[r2SCAN] cubic lutetium aluminum garnet (Lu3Al5O12) (space group Ia-3d): size of the O NMR quadrupolar coupling CQ = 1.31 MHz, highest zero-field quadrupole resonance frequency of the O nuclei = 0.347 MHz
[r2SCAN+U] tetragonal NbMnSr2O6 (space group I4/m): size of the Mn NMR quadrupolar coupling CQ = 27.2 MHz, highest zero-field quadrupole resonance frequency of the Mn nuclei = 8.16 MHz, Vzz(Nb) = -5.82 ×10²¹ V/m², ηQ(Nb) = 0.01, size of the Nb NMR quadrupolar coupling CQ = 45.0 MHz, highest zero-field quadrupole resonance frequency of the Nb nuclei = 7.50 MHz